Calculated properties

formula & space group & case & functional & remark & result & measured \\
\hline
ZnBaP₂O₇ & P1̄ & Ba self-interstitial (Baᵢ) & r2SCAN with HSE06 band edges & further charges may be stable & double donor level (2+/1+) above E_v 3.37 eV; double donor level (2+/1+) below E_c 3.14 eV; donor level (1+/0) above E_v 4.46 eV; donor level (1+/0) below E_c 2.05 eV & - \\
Ta₂BaO₆ & P3̄1m & W on the Ta site (W_Ta) & r2SCAN with HSE06 band edges & - & triple acceptor level (2-/3-) above E_v 5.90 eV; triple acceptor level (2-/3-) below E_c 0.04 eV & - \\
Bi₂BaO₄ & C2/m & Cl on the O site (Cl_O), 4i site at (0.34, 0, 0.58) & r2SCAN+rVV10 with HSE06 band edges & further charges may be stable & donor level (1+/0) above E_v 3.69 eV & - \\
wurtzite ZnO & P63mc & In on Zn's site & HSE & further charges may be stable & donor level (1+/0) above E_v 2.49 eV & ZnO (P63mc): defect level below the conduction band = 63 meV (for In, donor, dilute limit) \\